Q: What does r²SCAN+rVV10 give for C8H8HgN4S2 (Fdd2, orthorhombic)?
A: The electric field gradient V_zz at Hg is -44.5 ×10²¹ V/m², the EFG asymmetry parameter η at the Hg site is 0.51, the Hg quadrupolar coupling magnitude is 416 MHz and the highest NQR transition frequency for Hg is 217 MHz.

Task: estimate the r²SCAN with spin–orbit coupling result for Ta4MnCo intermetallic (I422, tetragonal).
Answer: Mn orbital moment for magnetization along the c axis -0.024 μ_B and orbital contribution to the Ta magnetic moment with spins oriented along the a axis -0.016 μ_B

Q: What does HSE06 with spin–orbit coupling give for AgYBaSe2S (Cmcm, orthorhombic)?
A: The intrinsic thermopower at 900 K with a scattering rate proportional to the density of states is -602 uV/K.

Q: What does r²SCAN with HSE06 band edges give for F on O's site in Mg3ZnO4 (Cm) (site 2a at 0.3 0 0.3, in the growth that favours it most) (remark: further charges may be stable)?
A: The formation energy in the -1 charge state with the Fermi level at the valence band maximum is 6.35 eV.

Q: What does r²SCAN give for Sr2Cu4GeSb3 (P-4m2)?
A: The universal anisotropy index (5G_V/G_R + K_V/K_R − 6) is 0.43.

Q: What does r²SCAN+U give for europium iridium silver hydride (EuIrAgH6) (F-43m, cubic)?
A: The magnetic Curie temperature is 5.1 K, the magnetic transition temperature (MFA) is 6.3 K, the Θ_CW is 6.3 K, the spin-wave bandwidth is 0.62 meV, the magnon stiffness constant D is 2.2 meV Å² and the exchange stiffness constant is 0.06 pJ/m.

Task: estimate the r²SCAN with spin–orbit coupling result for Co2Ni2Pt intermetallic (C2/m, monoclinic).
Answer: MAE density 0.70 MJ/m³, magnetic anisotropy energy (MAE) 0.064 meV per magnetic atom, anisotropy field 1.6 T, κ (magnetic hardness) 0.83 and theoretical limit of the magnetic energy product (BH)_max 255 kJ/m³

Task: estimate the r²SCAN result for recoil-free γ-ray resonance absorption by iridium-193 in Ba2IrPdIn4 intermetallic (Amm2, orthorhombic).
Answer: ΔE_Q(Ir) 3.49 mm/s, electric field gradient V_zz at Ir 22.5 ×10²¹ V/m² and EFG asymmetry parameter η at the Ir site 0.18

Q: What does r²SCAN give for Mg2IrPd intermetallic (P4/mmm, tetragonal)?
A: The Ir quadrupolar coupling magnitude is 136 MHz and the highest NQR transition frequency for Ir is 68.0 MHz.

Q: What does r²SCAN with spin–orbit coupling give for FeCo4Pt3 intermetallic (Immm, orthorhombic)?
A: The orbital contribution to the Fe magnetic moment with spins oriented along the a axis is 0.076 μ_B and the μ_orb of Fe (spins ∥ b) is 0.085 μ_B.

Q: What does r²SCAN give for Sc3NiIr2 intermetallic (P4/mmm, tetragonal)?
A: The Ir quadrupolar coupling magnitude is 168 MHz and the highest NQR transition frequency for Ir is 83.8 MHz.

Q: What does r²SCAN give for a-Co82Zr18 (remark: a learned potential made the glass; the density missed its lab check)?
A: The mean coordination by solid-angle shells is 12.430 and the mean bond length by solid-angle shells is 2.63 Å.

Task: estimate the r²SCAN result for Y3Rh8Pt intermetallic (R-3m, rhombohedral).
Answer: electric field gradient V_zz at Pt -19.6 ×10²¹ V/m² and EFG asymmetry parameter η at the Pt site 0.00

Task: estimate the r²SCAN with HSE06's shift result for amorphous Sb24Se76.
Answer: calculated E_g (Tauc) 1.504 eV and n at 1550 nm 2.871

Q: What does r²SCAN+rVV10 give for tetragonal MoSi2(001) on top of orthorhombic PtGe2(101) (remark: the work of separation missed its lab check)?
A: The ΔΦ (MoSi2 relative to PtGe2) is 0.07 eV.

Q: What does r²SCAN give for AgAu2Zn6 intermetallic (C2/m, monoclinic)?
A: The EFG asymmetry parameter η at the Ag site is 0.25, the electric field gradient V_zz at Au is -6.76 ×10²¹ V/m², the EFG asymmetry parameter η at the Au site is 0.10, the Au quadrupolar coupling magnitude is 89.4 MHz and the highest NQR transition frequency for Au is 44.8 MHz.